First-principles data

We ran rev-vdW-DF2//r²SCAN+rVV10 on the reaction SiH4 → SiH3* + H* (dissociative adsorption) on uncovered Cu(110) surface (1.08 nm² cell) (remark: r2SCAN+rVV10 missed its lab check on barriers; a barrierless path may exist) and found that its activation barrier (from the adsorbed state) is 0.02 eV, its transition-state energy (relative to the separated reactants) is -0.57 eV and its reverse barrier is 0.19 eV. We ran HSE06-D3(BJ)//r²SCAN+rVV10 on the reaction Ga(C2H5)3(g) → Ga(C2H5)2* + C2H5* (dissociative adsorption; Ga(C2H5)2 goes to the P atom and C2H5 to the In atom) at two top atoms that face each other across a trough (bare In and bare P) on InP(110) surface without adsorbates (1.47 nm² cell) (remark: r2SCAN+rVV10 missed its lab check on barriers) and found that its activation barrier (from the adsorbed state) is 0.10 eV, its transition-state energy (relative to the separated reactants) is -1.58 eV, its reverse barrier is 0.06 eV and its overall barrier (largest rise from any state to a later one) is 0.10 eV. We ran HSE06-D3(BJ)//r²SCAN+rVV10 on the reaction N-H* + N-Ta(NH2)4* → (N)2Ta(NH2)3* + NH3 (condensation; following N-H* + TaCl5 → N-TaCl4* + HCl and then N-TaCl4* + NH3 → N-TaCl3(NH2)* + HCl and then N-TaCl3(NH2)* + NH3 → N-TaCl2(NH2)2* + HCl and then N-TaCl2(NH2)2* + NH3 → N-TaCl(NH2)3* + HCl and then N-TaCl(NH2)3* + NH3 → N-Ta(NH2)4* + HCl; the grafted Ta is bonded to one NH of the surface) on β-phase Si$_3$N$_4$(0001) at coverages of 6.0 NH$_2$ nm⁻² and 6.0 NH nm⁻² (1.50 nm² cell) (remark: not checked against measurements; may be largely strain) and found that its activation barrier is 1.18 eV and its reverse barrier (from the adsorbed products) is 0.58 eV. When the ligand transfer F* + Al(CH3)3 → CH3* + AlF(CH3)2, which hands CH3 to a top In atom (originally bonded to 3 O and 3 F) on F-terminated bixbyite In$_2$O$_3$(111) (3.4 F nm⁻²) (1.78 nm² cell) is calculated with HSE06-D3(BJ)//r²SCAN+rVV10 (remark: r2SCAN+rVV10 missed its lab check on barriers; a higher saddle may lie on the way; the reagent may bind far more strongly at the surface's O), the activation barrier (from the adsorbed state) is 1.15 eV and the overall barrier (largest rise from any state to a later one, desorption included) is 2.57 eV.